Calculated properties

r2SCAN run on GaAl5P5N in P3m1 finished: formation energy = -0.64 eV per atom
rSCAN run on Mg4PbP2Bi2 in P4/mmm, no. 123 finished: formation energy = -0.26 eV per atom
PBEsol run on NaLiV2S4 in P-3m1 finished: formation energy = -1.20 eV per atom
r2SCAN run on Rh-Co-Ir compound RhCo2Ir9 in P4/mmm, no. 123 finished: formation energy = 0.08 eV per atom
TPSS run on La3AsOS2 in C2/m, no. 12 (remark: doubtful: it includes the strain energy of another functional's geometry) finished: formation energy = -2.27 eV per atom
r2SCAN run on LaGeNO2 in Pmma, no. 51 finished: formation energy = -2.06 eV per atom
HSE06 run on PbSnMgSe3 (lead tin magnesium selenide) in P21/m, no. 11 finished: formation energy = -0.74 eV per atom
SevenNet-0 (machine-learned potential) run on CsPbBr3 (cesium lead bromide) in R-3c, no. 167 finished: formation energy = -1.43 eV per atom
SOGGA run on SrNiPdSi (strontium nickel palladium silicide) in R3m, no. 160 finished: formation energy = -0.58 eV per atom
PET-MAD-S 1.6 (machine-learned potential) run on InAl4BAs6 in Cm finished: formation energy = -0.35 eV per atom
r2SCAN+rVV10 run on Cu2Bi2SnO4SeS in Cmcm (remark: doubtful: it includes the strain energy of another functional's geometry) finished: formation energy = -1.06 eV per atom
r2SCAN run on AuCuPS4 in I-4, no. 82 (remark: doubtful: it includes the strain energy of another functional's geometry) finished: formation energy = -0.21 eV per atom
LAK run on KSbSeTe in R3m, no. 160 finished: formation energy = -0.63 eV per atom
LDA run on NiIr2Si2 in P-3m1 finished: formation energy = -0.58 eV per atom
MACE-MPA-0 (machine-learned potential) run on Mn3P (manganese phosphide) in Cmcm, no. 63 (remark: not the ground state) finished: formation energy = -0.39 eV per atom
r2SCAN run on Li2MoS4 (lithium molybdenum sulfide) in Fd-3m, no. 227 finished: formation energy = -0.92 eV per atom
PET-OMat-S (machine-learned potential) run on Mn4CoGa in C2/m finished: formation energy = -0.06 eV per atom
PET-OMat-S (machine-learned potential) run on La2Zn5Al3 in P-4m2 finished: formation energy = -0.39 eV per atom
MACE-MPA-0 (machine-learned potential) run on U-Pd-Al compound UPd2Al3 in P6/mmm, no. 191 (remark: not the ground state) finished: formation energy = -0.57 eV per atom
r2SCAN run on BaHfBi2O8 in C2/m finished: formation energy = -1.91 eV per atom
PET-MAD-S 1.6 (machine-learned potential) run on Ca3Mg6Sb2NAs3 in P31m finished: formation energy = -0.98 eV per atom
HSE06 run on CdHgZn4O6 (cadmium mercury zinc oxide) in P3m1, no. 156 (remark: doubtful: it includes the strain energy of another functional's geometry) finished: formation energy = -1.18 eV per atom
r2SCAN run on Zr-Pt-Co compound Zr2PtCo in P21/m, no. 11 finished: formation energy = -0.71 eV per atom
r2SCAN run on Li3AgI4 (lithium silver iodide) in Pc, no. 7 finished: formation energy = -1.24 eV per atom